α-cristobalite SiO2(101) with a single-silanol density of 4.9 nm⁻², band of the Hf-O stretch of OH bonded to Hf (mixed with the bend of OH bonded to Hf; the 3rd highest in wavenumber of 3 such; 2 modes per cell) at the reacting site before the step Hf-O-H* + GaMe3 → Hf-O-GaMe2* + CH4 (earlier: HfCl4 binds at O-H and loses Cl as HCl, then H2O replaces the grafted group's Cl with OH, releasing HCl (three times)), cell covering 1.6 square nanometres
functional: GGA-PBEsol
remark: not checked against measurements
infrared intensity (per cell, field normal to the surface): 2.5 km/mol